Computed values

the reaction Ti(CH3)2(Cp)* → Ti(CH3)(Cp)* + CH3* on N/Ti-terminated TiN(100) was studied in rev-vdW-DF2, where its Ti-C bond length in the transition state (breaking bond) equals 3.67 Å, its transition-state imaginary-mode wavenumber with immobile slab atoms, sign dropped equals 183 cm^-1, its q_Bader(ads) at the TS equals -0.41 e and its ΔZPE‡ (forward) equals -0.07 eV.
Within rev-vdW-DF2, the reaction Ti(CH3CH(CH2)CH3)(N(CH3)2)2Cl* + H* → Ti(N(CH3)2)2Cl* + CH3CH(CH3)CH3* on Al-terminated Al3Ti(110) is found to have a Ti-C bond length in the transition state (breaking bond) of 2.30 Å, a C-H bond length in the transition state (forming bond) of 1.56 Å, a transition-state imaginary-mode wavenumber with immobile slab atoms, sign dropped of 927 cm^-1, a q_Bader(ads) at the TS of -1.56 e and a ΔZPE‡ (forward) of -0.02 eV.
the reaction TiCpCl3* → TiCl3* + (Cp)* on Al-terminated γ-TiAl(110) was studied in rev-vdW-DF2 (remark: DFT didn't follow the whole path; the saddle is mainly another motion than the bond's breaking), where its Ti-C bond length in the transition state (breaking bond) equals 4.52 Å, its transition-state imaginary-mode wavenumber with immobile slab atoms, sign dropped equals 47 cm^-1, its q_Bader(ads) at the TS equals -2.02 e and its ΔZPE‡ (forward) equals -0.13 eV.